Calculated properties

Formula  Theory  Remark  Electron barrier [eV]  Hole barrier [eV]
cubic NbN(100) contact on orthorhombic SrCaSn(100)  r2SCAN+rVV10 with HSE06 band edges  this method failed a lab check: a barrier's change between two metals on one substrate  0.354  0.266